Simulation summary

According to MACE-MPA-0 (machine-learned potential), tetragonal Pd-Ag compound Pd₃Ag (No. 139) has a cell volume per atom of 16.1 A^3/atom.